Crystal	Symmetry	System	Method	Result
CdGeTe2	P3m1	-	r²SCAN+rVV10	density 5.94 g/cm3; decomposition energy (negative if stable) 74 meV per atom; cohesive energy per atom 2.82 eV per atom
ordered YSe0.75S0.25	Pm-3m	without spin polarization	r²SCAN+rVV10	density 5.64 g/cm3; cohesive energy per atom 5.65 eV per atom; density of states at the Fermi level 0.482 per eV per atom